Calculations on Sn substituting for Ga in YPt6Ga in #123 (1 in 4) with HISS yield a density of states within about 0.4 eV of the Fermi energy of 0.440 states/eV per atom.
With LDA+U, we obtain for a slab cut parallel to the (001) plane of Cu3V2O8 (about 12 Å thick) (remark: doubtful) a largest on-site spin moment of 0.705 μ_B.
With SevenNet-l3i5 (machine-learned potential), we obtain for SbP5 in P21/m a shear modulus (VRH average) of 17.37 GPa, a polycrystalline Young's modulus (Hill) of 45.59 GPa, a ν_H of 0.313, an aggregate compressional wave velocity V_P of 4.293 km s⁻¹, a v_t (polycrystal) of 2.242 km s⁻¹ and a Debye characteristic temperature from elastic data of 265.9 K.
Calculations on As substituting for Ge in SnGeSi6 in P3m1 (1 in 4) with r2SCAN+SOC (remark: doubtful: it includes the strain energy of another functional's geometry) yield a substitutional energy of 0.44 eV.
Calculations on the (11-20) surface of Sc2SbTe in R3m (8.1 Å film) with DFT-HSE06 yield a density of states within about 0.2 eV of the Fermi energy of 0.337 states/eV per atom.
Calculations on a (001)-oriented surface of Ta3W2Mo2 in #2 (11.9 Å film) with rev-vdW-DF2 yield a calculated band gap of 0.00 eV.
Calculations on W2SO5 in #99 with revTPSS (remark: doubtful: it includes the strain energy of another functional's geometry) yield an excess enthalpy over a mechanical mixture of P4/nmm WO3 and P4/nmm WS3 of 25.90 meV/atom.
With optB86b-vdW, we obtain for Cd substituting for Mg (next to 1 Ca and 11 Mg) in CaMg8 in I4/mmm (1 in 24) (remark: doubtful: it includes the strain energy of another functional's geometry) a substitutional energy of -0.31 eV.
Calculations on the (100) surface of SrMoNiP2 in I-4m2 (3.9 Å film) with DFT-HSE06 (remark: doubtful) yield a calculated band gap of 0.52 eV.
With PET-OMat-S (machine-learned potential), we obtain for a (110)-oriented surface of YRhPdIn in #216 (4.7 Å film) a surface energy γ of 0.87 J/m2.
With DFT-r2SCAN, we obtain for neutral interstitial N in Ti8Al4C3N in #10 (32-atom cell, from the pure elements) a formation energy E_f of -1.39 eV.
With PET-OMAD-S (machine-learned potential), we obtain for the (110) surface of TaMo3 in Fm-3m (13.4 Å film) a surface energy γ of 3.00 J/m2.
Calculations on a (10-10)-oriented surface of MgRh3In2 in #164 (11.6 Å film) with DFT (LDA) yield an E_vac − E_F of 4.43 eV.
With DFT (LDA), we obtain for UCoAl in #189 a density of states within about 0.4 eV of the Fermi energy of 1.702 states/eV per atom, a spin polarization P close to the Fermi level of 28.25 % and a largest on-site spin moment of 0.799 μ_B.
With r2SCAN+rVV10, we obtain for a neutral vacant Ga site (11-fold site) in BaNi4Ga6 in #187 (33-atom cell) a density of states within about 0.4 eV of the Fermi energy of 0.450 states/eV per atom.
With DFT-PBEsol, we obtain for a neutral vacant N site (site 3 of 3) in Nb4WCr3N4 in #38 (24-atom cell, from the pure elements) a formation energy E_f of 2.82 eV.